Computed values

We ran PBEsol on HSE06 geometries on Os on Mg's site in MgO (space group Fm-3m) (charge +3, spin 3/2, about Oh symmetry, nucleus: Mg with 6 O at 2.03 to 2.18 Å, 3.06 Å from the atom with the most spin, mean of 12 alike) and found that its magnesium-25 quadrupole coupling constant eQV_zz/h is -3.10 MHz and its Voronoi atomic spin population ρ is 0.005 electrons.